When aluminum at an interstitial site (Al_i) in B-Nb2O5 is calculated with r²SCAN with HSE06 band edges + a polaron self-interaction correction (remark: a lower state may be missing; the host's gap is unsure), the (3+/2+) CTL above the VBM is 3.45 eV and the (3+/2+) CTL below the CBM is 0.61 eV.

When a missing silicon atom (V_Si) in alpha-quartz SiO2 (overall spin moment 1 μB when the defect charge is -3, 0 μB when it is -4, metastable arrangement when it is -4) is calculated with r2SCAN (remark: an unsure charge correction; this method missed its lab check), the (3-/4-) CTL above the VBM is 4.74 eV and the (3-/4-) CTL below the CBM is 1.86 eV.

When a phosphorus dopant on an oxygen site (P_O) in β-Ga2O3 [C2/m, no. 12] (Wyckoff letter i, multiplicity 4, bonded to 3 Ga, mean bond length 1.87 Å) is calculated with DD-RSH-CAM (remark: the host's gap may be too wide; this method missed its lab check), the (+/-) CTL above the VBM is 4.87 eV and the (+/-) CTL below the CBM is 0.87 eV.

When O interstitial in amorphous In-Zn-O (In:Zn = 1:2) (at a site where it rests at charge 0 as a peroxide ion, with O bonded to Zn at 1.95 Å, Zn at 2.30 Å, In at 2.31 Å, and O bonded to Zn at 1.93 Å, Zn at 2.11 Å, Zn at 2.41 Å) is calculated with HSE06 (remark: a learned potential made the glass; not checked against measurements, and a related check on crystals missed; one site in one model), the (0/2-) CTL above the VBM is 1.48 eV.